First-principles data

Task: estimate the r²SCAN result for Cd2Zn4SeS5 [P1] (+2% uniaxial strain along [001]) (remark: without LO-TO splitting).
Answer: ω_max(Γ) 320 1/cm

Q: What does MACE-MPA-0 (machine-learned potential) give for NaBaLaCl6 [P3, trigonal] (cell parameters taken from NaBaLaBr6) (remark: without LO-TO splitting)?
A: The ω_max(Γ) is 187 1/cm.

Task: estimate the MACE-MPA-0 (machine-learned potential) result for SnSiO4 [P2221] (remark: without LO-TO splitting).
Answer: ω_max(Γ) 1001 1/cm

Task: estimate the HSE result for R-niobium pentoxide [C2/m, monoclinic] (ε = -3% along [001], all other strain components zero) (remark: without LO-TO splitting).
Answer: ω_max(Γ) 850 1/cm
Experiment gives unstrained Nb2O5 (N, C2/m) a highest zone-centre phonon of 995 cm⁻¹ (298 K).

Q: What does GGA-PBEsol give for NiCo3 [Pm-3m] (remark: without LO-TO splitting)?
A: The ω_max(Γ) is 259 1/cm.

Q: What does r²SCAN give for Ru4PtNi [Cmmm, orthorhombic] (cell parameters taken from Fe4PtNi) (remark: without LO-TO splitting)?
A: The ω_max(Γ) is 296 1/cm.

Task: estimate the HISS result for B2 CoFe [Pm-3m, cubic] (remark: without LO-TO splitting).
Answer: ω_max(Γ) 284 1/cm

Q: What does GGA-PBEsol give for Ag2PtF6 [R-3] (+1.5% shear strain between [1-100] and [0001]) (remark: without LO-TO splitting)?
A: The ω_max(Γ) is 555 1/cm.